Simulation summary

Task: estimate the v2-sregTM result for Co₃AuAl₄ (P3m1).
Answer: DOS near E_F (about ±0.2 eV) 0.612 states/eV per atom, degree of spin polarisation around E_F -37.92 % and largest local magnetic moment (spin contribution) 1.631 μ_B

Q: What does SCAN give for Ba₂BiVN₄ (P4mm)?
A: The DOS near E_F (about ±0.2 eV) is 0.154 states/eV per atom.

Task: estimate the r2SCAN result for Ca₂IrGaO₆ (C2/m) (under biaxial strain of +1.5% in the (010) plane).
Answer: DOS near E_F (about ±0.2 eV) 0.376 states/eV per atom, degree of spin polarisation around E_F -97.09 %, largest local magnetic moment (spin contribution) 1.115 μ_B, strain energy 4.751 meV/atom and mean in-plane normal stress in the tension-positive convention 4.668 GPa

Task: estimate the LDA result for SnGeSi (P3̄m1).
Answer: DOS near E_F (about ±0.2 eV) 0.206 states/eV per atom

Task: estimate the PBEsol result for Cs₃O₄F (I4/mmm) (pressure: 2 GPa).
Answer: DOS near E_F (about ±0.2 eV) 1.274 states/eV per atom

Q: What does WC give for HfBi (P6₃/mmc)?
A: The DOS near E_F (about ±0.2 eV) is 0.527 states/eV per atom.

Task: estimate the AM05 result for Ta₄Ir₃ (P6/mmm) (fixed Ta₄Co₃ cell).
Answer: DOS near E_F (about ±0.2 eV) 0.720 states/eV per atom

Q: What does LAK give for V₄Mo₃Ir₂ (P3̄m1) (pressure: 8 GPa)?
A: The DOS near E_F (about ±0.2 eV) is 0.748 states/eV per atom.

Task: estimate the LDA (VWN) result for W₂Mo₂CrN₅ (P3m1).
Answer: DOS near E_F (about ±0.2 eV) 0.642 states/eV per atom

Task: estimate the r2SCAN result for MnNi₆ (R3̄m).
Answer: DOS near E_F (about ±0.2 eV) 1.146 states/eV per atom, degree of spin polarisation around E_F -73.49 % and largest local magnetic moment (spin contribution) 3.470 μ_B

Q: What does PBEsol give for Sc₂MoS (R3̄m)?
A: The DOS near E_F (about ±0.2 eV) is 1.211 states/eV per atom, the average v_F is 2.154 10⁵ m/s, the degree of spin polarisation around E_F is -8.32 % and the largest local magnetic moment (spin contribution) is 0.369 μ_B.

Q: What does v2-sregTM give for CrNbO3 (R-3c)?
A: The DOS near E_F (about ±0.2 eV) is 0.569 states/eV per atom, the degree of spin polarisation around E_F is 69.64 % and the largest local magnetic moment (spin contribution) is 3.869 μ_B.